Mg3Pt2Y (Pmc2_1) | r2SCAN | Y 4d electron count per atom (filled states): 2.2 | band center ε_4d − EF of occupied Y states: -2.68 eV | Pt 5d electron count per atom (filled states): 9.4 | band center ε_5d − EF of occupied Pt states: -3.44 eV